First-principles data

Compound  Space group  System  Theory  Remark  Nuclear quadrupole coupling constant CQ of ⁴⁷Ti [MHz]  ηQ
rutile TiO₂  P4₂/mnm, #136  Ru_Ti, charge +3, spin 1/2, about Cs symmetry, nucleus: Ti with 6 O at 1.88 to 2.14 Å, 3.68 Å from the atom with the most spin, mean of 4 alike  DFT-HSE06  not checked against measurements; the sign means little, as η is near 1  25.5  0.97